Computed values

Crystal & Theory & Remark & Adsorption energy at the step foot, relative to the free atom (negative = bound) [eV] \\
\hline
a single Cu adatom at a close-packed step of Ag(100) & RPBE & the same calculation in r2SCAN+rVV10 missed its lab check on metal adatoms & -2.348 \\
one adsorbed Ru atom at a B-type step (triangular, {111}-like step face) on Ru(0001) & RPBE & the same calculation in r2SCAN+rVV10 missed its lab check on metal adatoms; functionals disagree on its spin & -5.205 \\
lone iridium adatom at a B step on Ir(111) whose edge has bismuth in every second site & GGA-PBEsol & the same calculation in r2SCAN+rVV10 missed its lab check on metal adatoms; the adatom is metastable, as it's lower once it enters or rearranges the surface; the added element's arrangement is assumed & -6.951 \\
lone rhodium adatom at an A step on Rh(111) whose edge has ruthenium in every second site & RPBE & the same calculation in r2SCAN+rVV10 missed its lab check on metal adatoms; the slab's magnetism may be an artefact; the added element's arrangement is assumed & -4.861 \\
a single Cu adatom at a close-packed step, with Mg in every second site of its edge, of Cu(100) & GGA-PBEsol & the same calculation in r2SCAN+rVV10 missed its lab check on metal adatoms; the adatom is metastable, as it's lower once it enters or rearranges the surface; the added element's arrangement is assumed & -3.934 \\
one adsorbed molybdenum atom at a step with a triangular microfacet (B type) on the (111) surface of aluminum & r²SCAN+rVV10 & this method missed its lab check on metal adatoms; the adatom is metastable, as it's lower once it enters or rearranges the surface; functionals disagree on its spin & -4.014 \\